Crystal	Space group	Method	Remark	Enthalpy of mixing ΔH$_{mix}$ from the Cm end members Nb$_2$AsP and Ta$_2$AsP [meV atom⁻¹]
Ta$_3$NbAs$_2$P$_2$	No. 8	HSE	doubtful: it includes the strain energy of another functional's geometry	-0.380
TaNb$_3$As$_2$P$_2$	No. 8	HSE	doubtful: it includes the strain energy of another functional's geometry	-1.130